Calculated properties

r2SCAN meta-GGA gives orthorhombic BaAgAuS$_2$ [Cmme] (remark: without LO-TO splitting) a highest Γ-point phonon frequency of 342 cm-1. r2SCAN+rVV10 gives C4H9CuNO3 [P21/c] (remark: without LO-TO splitting) a highest Γ-point phonon frequency of 3410 cm-1.